crystal  symmetry  case  functional  remark  result
rhombohedral SrGe2P2  #166  Si at the P position (Si_{P}), 1 out of 14  rVV10  -  substitutional energy 1.1 eV
rhombohedral GdZnPO  #166  (11-20) surface, 9.7 Å thick layer  MACE-MPA-0 (machine-learned potential)  -  surface formation energy 1.0 J m-2
monoclinic BaTiO3  #11  (001) surface, 18.9 Å thick layer  HSE06  -  surface formation energy 0.4 J m-2
orthorhombic RbO4Br  #62  (100) surface, 9.4 Å thick layer  HSE06  -  avg. NN distance r_NN 1.831 Å; z_max − z_min of the slab's atomic positions 9.020 Å; shortest interatomic contact 1.603 Å
orthorhombic GeSiN2O  #25  -  r2SCANh  -  computed largest spacing between adjacent energy levels near the Fermi level 5.239 eV; computed occupied-unoccupied gap 5.239 eV
triclinic Cd6TeSe5  #1  -  bond-order (force field)  -  polycrystalline shear wave velocity 1.780 km s⁻¹; θ_D from the mean sound velocity 201.8 K
Pd2SnP  Pnma  (001) surface, 13.6 Å film  HSE06  doubtful  density of electronic states g(E) within roughly 0.2 eV on either side of the Fermi level 0.283 states/eV per atom
triclinic Bi4Sb2Se4Te5  #1  -  HSE12  -  computed largest spacing between adjacent energy levels near the Fermi level 0.765 eV; computed occupied-unoccupied gap 0.765 eV
HfIrGe  Pnma  (100) surface, 6.5 Å film  r²SCAN  -  avg. NN distance r_NN 2.499 Å; z_max − z_min of the slab's atomic positions 5.380 Å; shortest interatomic contact 2.406 Å
trigonal TiWN2  #156  -  HSE06  -  density of electronic states g(E) within roughly 0.4 eV on either side of the Fermi level 0.449 states/eV per atom
triclinic In4Al2P5Sb  #1  -  r²SCAN  -  lattice constant a 4.156 Å; b lattice parameter 7.184 Å; unit-cell parameter c 10.95 Å
orthorhombic TiMo3Te8  #25  Bi at the Te position (Bi_{Te}) (site 3 of 4), 1 out of 16  r²SCAN  doubtful: it includes the strain energy of another functional's geometry  substitutional energy 1.3 eV
orthorhombic NbSi2C3  #44  -  PET-OMat-S (machine-learned potential)  without LO-TO splitting  highest Γ-point phonon frequency 750 cm⁻¹
tetragonal Sc5GeTe4  #87  (100) surface, 9.1 Å thick layer  LDA  -  work function 3.6 eV
orthorhombic SrLaAu3  #63  (001) surface, 6.9 Å thick layer  WC  -  work function 2.7 eV
RhTeCl  -  neutral Rh vacancy (V_{Rh}) in a sheet, 36-atom supercell  PBEsol  -  total spin moment m_s of the cell 1 μB; largest on-site spin moment 0.147 μB